{"formula": "Pd3Ge4", "sg": "R-3m", "xc": "GGA-PBEsol", "G-modulus [GPa]": 30, "Young's modulus [GPa]": 82}
{"formula": "Sr2Nb2O7", "sg": "P-1", "xc": "r²SCAN", "G-modulus [GPa]": 33, "Young's modulus [GPa]": 87}
{"formula": "Fe2Rh5Si", "sg": "P4/mmm", "xc": "r²SCAN", "G-modulus [GPa]": 75, "Young's modulus [GPa]": 201}
{"formula": "YSb3Se6", "sg": "P21/m", "xc": "r2SCAN+rVV10", "G-modulus [GPa]": 12, "Young's modulus [GPa]": 32}
{"formula": "Co5Al4Ge", "sg": "P4/mmm", "xc": "r²SCAN", "G-modulus [GPa]": 111, "Young's modulus [GPa]": 276}
{"formula": "LuMgAg", "sg": "P-62m", "xc": "r²SCAN", "G-modulus [GPa]": 20, "Young's modulus [GPa]": 54}
{"formula": "Sm4Ni3Rh", "sg": "Pmm2", "xc": "r²SCAN", "G-modulus [GPa]": 21, "Young's modulus [GPa]": 58}
{"formula": "Pb2ZrS4", "sg": "Pbam", "xc": "r²SCAN", "G-modulus [GPa]": 18, "Young's modulus [GPa]": 46}
{"formula": "Gd2Mn2C3", "sg": "C2/m", "xc": "r²SCAN", "G-modulus [GPa]": 72, "Young's modulus [GPa]": 183}
{"formula": "Zn2CoTeO6", "sg": "C2/c", "xc": "r2SCAN+U", "G-modulus [GPa]": 57, "Young's modulus [GPa]": 149}
{"formula": "Ga2AlN3", "sg": "Imm2", "xc": "r²SCAN", "G-modulus [GPa]": 119, "Young's modulus [GPa]": 297}
{"formula": "CaMgO2", "sg": "R-3m", "xc": "r2SCAN+U", "G-modulus [GPa]": 90, "Young's modulus [GPa]": 221}
{"formula": "Mg2CdO3", "sg": "I4/mmm", "xc": "r2SCAN+rVV10", "G-modulus [GPa]": 88, "Young's modulus [GPa]": 222}
{"formula": "GdBO3", "sg": "C2/c", "xc": "r²SCAN", "G-modulus [GPa]": 95, "Young's modulus [GPa]": 241}
{"formula": "Tb2Co2Ge", "sg": "Cmmm", "xc": "r²SCAN", "G-modulus [GPa]": 36, "Young's modulus [GPa]": 95}
{"formula": "ZrCd", "sg": "P4/nmm", "xc": "r²SCAN", "G-modulus [GPa]": 34, "Young's modulus [GPa]": 91}